| formula | system | method | remark | stable charge with the Fermi level at the VBM of 4H-SiC [e] | stable charge with the Fermi level at the CBM of 4H-SiC [e] |
|---|---|---|---|---|---|
| O_i near the SiO₂/4H-SiC interface, polar (0001) and (000-1) faces | 2.0 Å into the amorphous SiO2 from interface 2, the C face, (000-1), of 4H-SiC against SiO2, bonded to 1 O + 1 Si at charge 0, bonded to 2 Si at charge -2 | HISS | one site in one model; shallow levels aren't counted; its rebonding leaves an atom further out short of a bond; its depth differs with its charge | 0.00 | -2 |